DFT results

alpha-quartz silica [P3₂21, no. 154], Zn_{Si} center, charge -1, spin 1/2, about C2 symmetry, nucleus: Zn with 4 O at 1.84 to 1.86 Å, part of the defect, 1.84 Å from the atom with the most spin by hybrid DFT (HSE06) -> C_Q(⁶⁷Zn) -22.6 MHz, EFG asymmetry parameter η 0.19, spin density integrated over the atom's Voronoi cell 0.152 electrons, integrated s spin density inside the atomic PAW sphere -0.015 electrons, p-orbital spin population in the atom's PAW sphere -0.003 electrons, d-orbital spin population in the atom's PAW sphere 0.178 electrons
wurtzite ZnO [P63mc], Ag on Zn's site, charge 0, spin 1/2, about C3v symmetry, nucleus: Zn with 4 O at 1.95 to 1.98 Å, 3.23 Å from the atom with the most spin, mean of 3 alike by DD-PBE0 on HSE06 geometries -> C_Q(⁶⁷Zn) 2.94 MHz, spin density integrated over the atom's Voronoi cell 0.003 electrons
diamond cubic Si [Fd-3m], Sn on Si's site next to Zn on Si's site, charge -1, spin 1/2, about C3v symmetry, nucleus: Zn with 3 Si at 2.33 to 2.34 Å and 1 Sn at 2.66 Å, part of the defect, 2.66 Å from the atom with the most spin by r²SCAN on HSE06 geometries -> C_Q(⁶⁷Zn) 42.0 MHz, spin density integrated over the atom's Voronoi cell 0.143 electrons
IGZO (InGaZnO₄) [P2/m, no. 10], Zn_{Ga} center, Ga and Zn ordered in rows, charge +1, spin 1, about Cs symmetry, nucleus: Zn with 5 O at 1.93 to 2.18 Å, part of the defect, 2.07 Å from the atom with the most spin by PBEsol on HSE06 geometries (remark: the sign means little, as η is near 1) -> C_Q(⁶⁷Zn) -12.3 MHz
monoclinic gallium oxide, Zn_{Ga} center, charge 0, spin 1/2, on the Ga site with 4 O at a mean 1.84 Å, about Cs symmetry, nucleus: Zn with 4 O at 1.89 to 2.02 Å, part of the defect, 2.02 Å from the atom with the most spin by PBEsol on HSE06 geometries -> C_Q(⁶⁷Zn) 22.5 MHz, spin density integrated over the atom's Voronoi cell 0.041 electrons
disilicon dinitride oxide (Si₂N₂O) [Cmc2₁, no. 36], Zn_{Si} center, charge -1, spin 1/2, about C1 symmetry, nucleus: Zn with 1 O at 1.85 Å and 3 N at 1.91 to 2.03 Å, part of the defect, 2.03 Å from the atom with the most spin by hybrid DFT (HSE06) -> C_Q(⁶⁷Zn) 30.5 MHz, EFG asymmetry parameter η 0.70, spin density integrated over the atom's Voronoi cell 0.018 electrons, integrated s spin density inside the atomic PAW sphere -0.004 electrons, p-orbital spin population in the atom's PAW sphere -0.004 electrons, d-orbital spin population in the atom's PAW sphere 0.026 electrons